## reaction Rh(acac)3* → Rh(CH3C(O)CHC(CH2)O)(acac)2* + H* on Rh(111) precovered with 2.5 CH3 per nm², 1.57 nm² cell, acac: acetylacetonate
harmonic transition-state theory on r2SCAN+rVV10//rev-vdW-DF2 results
remark: the same calculation in rev-vdW-DF2 missed its lab check on clean surfaces' barriers; the search may have missed a lower arrangement of the layer; any barrier to entering the layer is left out; the slab's lower magnetic state isn't used; may be too fast, as any rise to the separated fragments isn't counted
common logarithm of the reaction probability per surface collision from the gas phase at 300 °C, layer blocking not included: 0.0

## reaction Ru(C2H5)Cp(CO)2* → Ru(cyclo[CCHCHCHCH])(C2H5)(CO)2* + H* on Ru(0001) precovered with 10.1 O per nm², surface cell area 1.59 nm²
harmonic transition-state theory on rev-vdW-DF2 results
remark: this method missed its lab check on clean surfaces' barriers; any barrier to entering the layer is left out; may be too fast, as any rise to the separated fragments isn't counted
common logarithm of the reaction probability per surface collision from the gas phase at 300 °C, layer blocking not included: -4.4

## NH3(a) → NH2(a) + H(a) on the Mo(110) surface with a preadsorbed bromine density of 3.6 atoms/nm², surface cell area 1.12 nm²
harmonic transition-state theory on r2SCAN+rVV10//rev-vdW-DF2 results
remark: the same calculation in rev-vdW-DF2 missed its lab check on clean surfaces' barriers; any barrier to entering the layer is left out
common logarithm of the reaction probability per surface collision from the gas phase at 300 °C, layer blocking not included: 0.0